DFT results

Formula  Symmetry  Functional  Remark  Result
Fe<sub>9</sub>Ti<sub>7</sub>O<sub>24</sub>  P1  r2SCAN+U  -  bulk over shear modulus 2.67; longitudinal sound speed 7.59 km/s; transverse sound speed 3.80 km/s; mean sound speed 4.26 km/s; Debye temperature 578 K; minimum lattice thermal conductivity 1.8 W/(m K)
Sc<sub>2</sub>CuAl<sub>8</sub>  P4/mmm  r2SCAN  -  quadrupole coupling size (Cu) 4.35 MHz; highest NQR line (Cu) 2.18 MHz
Tm<sub>4</sub>Ni<sub>2</sub>InGe<sub>4</sub>  C2/m  r2SCAN  -  elastic constant (C11) 183 GPa; elastic constant (C12) 68.8 GPa; elastic constant (C13) 43.8 GPa; elastic constant (C22) 181 GPa; elastic constant (C23) 66.6 GPa; elastic constant (C33) 190 GPa
CsAg<sub>2</sub>VO<sub>4</sub>  I-42m  HSE06  -  calculated least direct gap 3.14 eV; calculated band gap with spin-orbit coupling 3.01 eV
Bi(SO4)(OH)  P21/c  r2SCAN  -  field gradient Vzz (Bi) -39.7 ×10²¹ V/m²; field gradient's asymmetry (Bi) 0.29; quadrupole coupling size (Bi) 405 MHz; highest NQR line (Bi) 67.1 MHz; field gradient Vzz (H) 3.81 ×10²¹ V/m²; field gradient's asymmetry (H) 0.04
Sc<sub>2</sub>FeB<sub>6</sub>  Pbam  r2SCAN  -  plasma frequency 1.77 eV; rms Fermi velocity 2.70 ×10⁵ m/s; resistivity times mean free path 48.0 ×10⁻¹⁶ Ω m²; lowest plasma frequency 1.49 eV; highest plasma frequency 1.95 eV; resistivity times mean free path along best axis 42.0 ×10⁻¹⁶ Ω m²
Rb2WBr4Cl2  C2/m  r2SCAN+U+rVV10  -  electron mass (at 2° from c) 2.2 m_e; electron mass (at 2° from the normal to the bc plane) 6.9 m_e; electron mass (along b) 19 m_e
Pd<sub>7</sub>As  Fm-3m  r2SCAN  -  field gradient Vzz (As) 0.00 ×10²¹ V/m²
VAs2O7  P21  r2SCAN+U  -  elastic constant (C44) 51.7 GPa; elastic constant (C55) 32.5 GPa; elastic constant (C66) 42.5 GPa; elastic constant (C15) -26.7 GPa; elastic constant (C25) -24.9 GPa; elastic constant (C35) -23.3 GPa
Ca<sub>3</sub>Cu<sub>2</sub>Zn<sub>3</sub>  Cmcm  r2SCAN  -  interband ε2 (0.5 eV) 96; interband ε2 (0.75 eV) 57; interband ε2 (1 eV) 41; interband ε2 (1.25 eV) 26; interband ε2 (1.5 eV) 19; interband ε2 (2 eV) 13
ThCoBN  P4/nmm  r2SCAN  -  states at the Fermi level per eV per atom of its element (Th 6d) 0.46; states at the Fermi level per eV per atom of its element (Th 5f) 0.23; states at the Fermi level per eV per atom of its element (Co 3d) 0.41; states at the Fermi level per eV per atom of its element (B 2p) 0.12; states at the Fermi level per eV per atom of its element (N 2p) 0.080
V<sub>4</sub>CrMn<sub>5</sub>  P4/mmm  r2SCAN  may be wrong, to judge by measurements  mean spins with what they induce (Cr) 3.21 μB